First-principles data

At the r²SCAN molecular dynamics level, the recoil ejection of HfF from the surface of rearranged form of amorphous HfO2 with F, then modified (O replaced by 2 F: 1.7 per nm²) (kick along the outward normal to the group HfF as a whole, which has 5 Hf-O and 2 Hf-F bonds to the surface and whose Hf lies 3.35 Å below the highest atom, 1.19 nm² cell at 0 K, one trajectory after a recoil of 18.64 eV, the departing fragment being the kicked atoms with any ligands that hung on them, less any that have broken away) (remark: may be off, as the trajectory didn't conserve energy well; a learned potential made the glass) shows a F_max, restoring force on the departing fragment of 6.72 eV/Å and a rise of the leaving fragment at the point of greatest force pulling it back of 0.93 Å.